Calculated properties

Q: What does r2SCAN give for Zn5CoTi6 [Immm]?
A: The 3d-projected local density of states at the Fermi level per eV per titanium atom is 0.70, the 3d-projected local density of states at the Fermi level per eV per cobalt atom is 0.13 and the 3d-projected local density of states at the Fermi level per eV per zinc atom is 0.010.

Task: estimate the r2SCAN result for MoMn4Ru [F-43m].
Answer: 4d-projected local density of states at the Fermi level per eV per molybdenum atom 0.83, 3d-projected local density of states at the Fermi level per eV per manganese atom 0.88 and 4d-projected local density of states at the Fermi level per eV per ruthenium atom 0.92

Q: What does r2SCAN give for V4Co2Si5 [Ibam]?
A: The 3d-projected local density of states at the Fermi level per eV per vanadium atom is 0.79, the 3d-projected local density of states at the Fermi level per eV per cobalt atom is 0.54 and the 3p-projected local density of states at the Fermi level per eV per silicon atom is 0.079.

Task: estimate the r2SCAN result for Ru2NiSc6 [Fmmm].
Answer: 3d-projected local density of states at the Fermi level per eV per scandium atom 0.36, 3d-projected local density of states at the Fermi level per eV per nickel atom 0.23 and 4d-projected local density of states at the Fermi level per eV per ruthenium atom 0.14

Task: estimate the r2SCAN result for IrCo4Fe [P4/mmm].
Answer: 3d-projected local density of states at the Fermi level per eV per iron atom 0.30, 3d-projected local density of states at the Fermi level per eV per cobalt atom 0.67 and 5d-projected local density of states at the Fermi level per eV per iridium atom 0.50

Task: estimate the r2SCAN result for Pt5HfGe [P4/mmm].
Answer: 5d-projected local density of states at the Fermi level per eV per hafnium atom 0.057, 5d-projected local density of states at the Fermi level per eV per platinum atom 0.078, 4s-projected local density of states at the Fermi level per eV per germanium atom 0.029 and 4p-projected local density of states at the Fermi level per eV per germanium atom 0.15

Q: What does r2SCAN give for HfTiRu [Amm2]?
A: The 5d-projected local density of states at the Fermi level per eV per hafnium atom is 0.63, the 3d-projected local density of states at the Fermi level per eV per titanium atom is 0.92 and the 4d-projected local density of states at the Fermi level per eV per ruthenium atom is 0.23.

Q: What does r2SCAN give for Hf2TiNi4As4 [Pm]?
A: The 5d-projected local density of states at the Fermi level per eV per hafnium atom is 0.19, the 3d-projected local density of states at the Fermi level per eV per titanium atom is 0.36, the 3d-projected local density of states at the Fermi level per eV per nickel atom is 0.15, the 4s-projected local density of states at the Fermi level per eV per arsenic atom is 0.005 and the 4p-projected local density of states at the Fermi level per eV per arsenic atom is 0.062.

Q: What does r2SCAN give for Pd4Ti2ZrP4 [Pm]?
A: The 4d-projected local density of states at the Fermi level per eV per zirconium atom is 0.18, the 3d-projected local density of states at the Fermi level per eV per titanium atom is 0.42, the 4d-projected local density of states at the Fermi level per eV per palladium atom is 0.080 and the 3p-projected local density of states at the Fermi level per eV per phosphorus atom is 0.073.

Q: What does r2SCAN give for PtNi2 [Immm]?
A: The 3d-projected local density of states at the Fermi level per eV per nickel atom is 1.24 and the 5d-projected local density of states at the Fermi level per eV per platinum atom is 0.62.

Task: estimate the r2SCAN result for La3Si5 [P-62c].
Answer: 5d-projected local density of states at the Fermi level per eV per lanthanum atom 0.49, 4f-projected local density of states at the Fermi level per eV per lanthanum atom 0.067 and 3p-projected local density of states at the Fermi level per eV per silicon atom 0.17

Q: What does r2SCAN give for Ga6InAg [Pmm2]?
A: The 4d-projected local density of states at the Fermi level per eV per silver atom is 0.055, the 5s-projected local density of states at the Fermi level per eV per indium atom is 0.11, the 5p-projected local density of states at the Fermi level per eV per indium atom is 0.17, the 4s-projected local density of states at the Fermi level per eV per gallium atom is 0.078 and the 4p-projected local density of states at the Fermi level per eV per gallium atom is 0.24.